Calculated properties

r²SCAN with HSE06 band edges gives bixbyite In2O3 in Ia-3, #206 a p-type doping limit above the VBM of 0.94 eV and an n-type Fermi-level limit below the conduction band edge of -2.18 eV.
r²SCAN with HSE06 band edges predicts that orthorhombic-I ZrO2 in Pbca has a p-type doping limit above the VBM of 1.16 eV.